First-principles data

Q: What does DFT (PBEsol) give for InGa2Al2As5 (space group Cm)?
A: The electronic DOS in a window of about ±0.4 eV centered on the Fermi energy is 0.459 states/eV per atom.